DFT results

crystal  system  functional  remark  energy of the most energetic Mg recoil in the target [eV]  energy of the most energetic O recoil in the target [eV]
bare MgO(100)  one impact of a neutral 15 eV Ar atom, incident along the normal, aimed at a point 0.1 Å from the highest Mg atom, on a line that passes 0.10 Å from Mg at the top and 0.09 Å from O 2.1 Å below the top, slab at 0 K  r²SCAN molecular dynamics  the total energy wasn't well conserved; one trajectory, not a mean  6.87  5.27